Compound; Symmetry; Theory; Total magnetic moment per atom [Bohr magnetons per atom]
Pd6In2B; P4/mmm; r²SCAN; 0.0